one sulfur atom introduced into the amorphous WN structure, mean over cells, without zero-point energy
functional: RPBE on rescaled r2SCAN geometries
remark: not checked against measurements; the glass itself settled at a site, which makes this unsure; a most stable site has a host atom moved to another place, and a lower one may have been missed; a learned potential made the glass
solution energy per atom at the most stable site relative to triplet S2 gas: -0.68 eV

one argon atom introduced into the amorphous Ti37Al27C36 structure, in one cell, at the most stable site, with nearby atoms Al 2.62, Ti 2.66, Ti 2.72, Ti 2.80, C 2.81, C 2.97, C 2.97 Å away, without zero-point energy
functional: RPBE on rescaled r2SCAN geometries
remark: not checked against measurements; a site's energy may be too low, if the glass itself settled; a most stable site has a host atom moved to another place, and a lower one may have been missed; a learned potential made the glass
insertion energy at the most favourable site per atom, with respect to Ar gas: 3.75 eV

one argon atom introduced into the amorphous Ta4N5 structure, in one cell, at the most stable site, with nearby atoms N 2.53, N 2.57, Ta 2.58, N 2.69, N 2.70, N 2.77, N 2.86, Ta 3.00, Ta 3.05, Ta 3.12 Å away, without zero-point energy
functional: DFT-r2SCAN
remark: not checked against measurements; a learned potential made the glass
insertion energy at the most favourable site per atom, with respect to Ar gas: 3.38 eV

one boron atom introduced into the amorphous Ti35Si22N43 structure, in one cell, at the most stable site, with nearby atoms N 1.48, Si 2.05, Si 2.14, Ti 2.26, Ti 2.33, Ti 2.52, Ti 2.88 Å away, without zero-point energy
functional: PBEsol on rescaled r2SCAN geometries
remark: not checked against measurements; a learned potential made the glass
dissolution energy at the most stable site, per atom, with α-rhombohedral B as reference: 0.03 eV

one argon atom introduced into the amorphous Ta36Si14N50 structure, mean over cells, without zero-point energy
functional: PBEsol on rescaled r2SCAN geometries
remark: not checked against measurements; the glass itself settled at a site, which makes this unsure; a most stable site has a host atom moved to another place, and a lower one may have been missed; a learned potential made the glass
insertion energy at the most favourable site per atom, with respect to Ar gas: 2.33 eV

one carbon atom introduced into the amorphous W36Si14N50 structure, in one cell, at the most stable site, with nearby atoms Si 1.83, W 2.09, W 2.15, W 2.31 Å away, without zero-point energy
functional: RPBE on rescaled r2SCAN geometries
remark: not checked against measurements; the glass itself settled at a site, which makes this unsure; a most stable site has a host atom moved to another place, and a lower one may have been missed; a learned potential made the glass
dissolution energy at the most stable site, per atom, with diamond as reference: 0.04 eV

an extra C atom in amorphous Ti35Si22N43, in one cell, at the most stable site, with nearby atoms Ti 2.04, Ti 2.11, Ti 2.11, Ti 2.12, Ti 2.15, Ti 2.18 Å away, without zero-point energy
functional: RPBE on rescaled r2SCAN geometries
remark: not checked against measurements; a site's energy may be too low, if the glass itself settled; a most stable site has a host atom moved to another place, and a lower one may have been missed; a learned potential made the glass
dissolution energy at the most stable site, per atom, with diamond as reference: -0.72 eV

an extra N atom in amorphous Ru70Ta30, in one cell, at the most stable site, with nearby atoms Ta 2.00, Ta 2.03, Ta 2.05, Ru 2.21, Ru 2.29 Å away, without zero-point energy
functional: PBEsol on rescaled r2SCAN geometries
remark: not checked against measurements; the glass itself settled at a site, which makes this unsure; a most stable site has a host atom moved to another place, and a lower one may have been missed; a learned potential made the glass
E_sol (most stable site, per atom, vs. N2 gas): -0.82 eV

one boron atom introduced into the amorphous TiN structure, mean over cells, without zero-point energy
functional: DFT-r2SCAN
remark: not checked against measurements; the glass itself settled at a site, which makes this unsure; a most stable site has a host atom moved to another place, and a lower one may have been missed; a learned potential made the glass
dissolution energy at the most stable site, per atom, with α-rhombohedral B as reference: -0.28 eV

one nitrogen atom introduced into the amorphous W64B20N16 structure, in one cell, at the most stable site, with nearby atoms W 2.04, W 2.08, W 2.08, W 2.26, W 2.32 Å away, without zero-point energy
functional: RPBE on rescaled r2SCAN geometries
remark: not checked against measurements; a site's energy may be too low, if the glass itself settled; a most stable site has a host atom moved to another place, and a lower one may have been missed; a learned potential made the glass
E_sol (most stable site, per atom, vs. N2 gas): -1.05 eV

one nitrogen atom introduced into the amorphous Ru80P20 structure, in one cell, at the most stable site, with nearby atoms Ru 1.94, Ru 1.97, Ru 2.00, Ru 2.02 Å away, without zero-point energy
functional: RPBE on rescaled r2SCAN geometries
remark: not checked against measurements; a learned potential made the glass
E_sol (most stable site, per atom, vs. N2 gas): 0.77 eV

one oxygen atom introduced into the amorphous Ti38B25N37 structure, mean over cells, without zero-point energy
functional: PBEsol on rescaled r2SCAN geometries
remark: not checked against measurements; a cell of the glass isn't fully settled; a most stable site has a host atom moved to another place, and a lower one may have been missed; a site's energy may be too low, if the glass itself settled; a learned potential made the glass
solution energy per atom at the most stable site relative to triplet O2 gas: -4.56 eV